Computed values

In-Zn-O in the amorphous phase (In:Zn at. ratio 2:1), In atom (neighbours O at 2.11, 2.12, 2.21 and 2.22 Å; H at 1.79 Å; nearest metal In at 3.24 Å; 1.79 Å from the defect) at an O vacancy holding two H (charge +2; as one H on metal and a hydroxyl; the missing O was bonded to 4 In; nearest metals In at 1.9 Å, In at 2.4 Å, In at 2.5 Å, In at 2.9 Å and Zn at 3.5 Å) / HSE06 ΔSCF on r2SCAN geometries (remark: not checked against measurements; a learned potential made the glass; without the cell's charged background, about 0.2 eV higher per unit of positive charge) / core-level In 3d binding-energy shift (relative to its element's mean in the defect-free film) 0.29 eV